Calculated properties

r2SCAN on HSE06 geometries gives Si on Hf's site next to Si on Hf's site in HfO2 (Pca21) (charge -1, spin 1/2, about C1 symmetry, nucleus: O with 3 Hf at 2.07 to 2.12 Å, 2.85 Å from the atom with the most spin) (remark: this charge is never the stable one; the electron may be partly the host's own) a quadrupole coupling eQVzz/h of ¹⁷O of 1.64 MHz and a net spin on the atom (in its Voronoi cell) of 0.068 electrons.

r2SCAN on HSE06 geometries gives ruthenium incorporated on the aluminum sublattice in α-aluminum(III) oxide (charge +1, spin 1, about C1 symmetry, nucleus: O with 3 Al at 1.88 to 2.05 Å and 1 Ru at 1.99 Å, 1.99 Å from the atom with the most spin) a quadrupole coupling eQVzz/h of ¹⁷O of 3.38 MHz and a net spin on the atom (in its Voronoi cell) of 0.035 electrons.